DFT results

| Formula | Case | Method | Remark | ΔE_rem (minimum over sites found, any ligands supplied by the surface) [eV] |
|---|---|---|---|---|
| OH-bearing a-InGaZnO4 + 5.2 HCl(ads)/nm² in a rearranged geometry | removal of one surface atom as ZnCl2(g), 1.16 nm² cell | RPBE//r²SCAN+rVV10 | not checked against measurements; a rebuilt layer, which a real surface needn't reach; an upper bound; one patch of a glass that a learned potential made | 1.13 |